Simulation summary

r²SCAN predicts that amorphous Si87Al13 oxynitride with 55% N (remark: a learned potential made the glass) has a static relative permittivity of 7.09. r²SCAN+rVV10 predicts that silicon aluminum boron oxynitride glass (Al/(Si+Al+B) = 0.38, B/(Si+Al+B) = 0.12, N/(N+O) = 0.14) (remark: a learned potential made the glass) has a mass density of 2.627 g/cm³, an E-modulus of 102 GPa, an average cation coordination of 4.00, a mean nearest-neighbour bond distance of 1.690 Å and an energy of formation of -2.66 eV per atom. r²SCAN predicts that glassy W₅₈B₂₇Mo₁₅ (remark: a learned potential made the glass) has a mass density of 15.29 g/cm³, a mean number of nearest neighbours of 12.1, a mean nearest-neighbour bond distance of 2.690 Å and an energy of formation of 0.106 eV per atom. r²SCAN predicts that amorphous Al40.5Mg36Si23.5 oxide (remark: a learned potential made the glass) has a ΔEf of -2.998 eV per atom. r²SCAN gives 51ZrO₂-32TiO₂-17BaO glass (mol%) (remark: a learned potential made the glass) a static relative permittivity of 21.5. r²SCAN predicts that glassy Fe₇₇B₁₅Nb₈ (remark: a learned potential made the glass) has a mass density of 7.548 g/cm³, a mean number of nearest neighbours of 12.2, a mean nearest-neighbour bond distance of 2.541 Å and an energy of formation of 0.0653 eV per atom. r²SCAN with HSE06's shift predicts that Sb₄₀S₄₁Se₁₀Te₉ glass (remark: a learned potential made the glass; this method failed a lab check: Tauc gap, between like materials) has a theoretical Tauc optical gap of 1.53 eV. r²SCAN gives 71.1SiO₂-11.1Al₂O₃-17.8GeO₂ glass (mol%) (remark: a learned potential made the glass) a static relative permittivity of 4.57. r²SCAN+rVV10 gives Zr₀.₃₇La₀.₃₆Hf₀.₂₇O₁.₁₀₈N₀.₄₇₅ glass (remark: a learned potential made the glass) a mass density of 6.810 g/cm³, an E-modulus of 108 GPa, an average cation coordination of 6.06, a mean nearest-neighbour bond distance of 2.286 Å and an energy of formation of -3.06 eV per atom. r²SCAN with HSE06's shift gives As₃₄Te₅₀Se₁₆ glass (remark: a learned potential made the glass; this method failed a lab check: Tauc gap, between like materials) a theoretical Tauc optical gap of 0.801 eV. r²SCAN with HSE06's shift gives amorphous La50Ti26Nb24 oxide (remark: a learned potential made the glass) a theoretical Tauc optical gap of 4.46 eV and a refractive index (633 nm) of 2.133. r²SCAN with HSE06's shift predicts that Si₃₇S₆₃ glass (remark: a learned potential made the glass; this method failed a lab check: Tauc gap, between like materials) has a theoretical Tauc optical gap of 3.18 eV.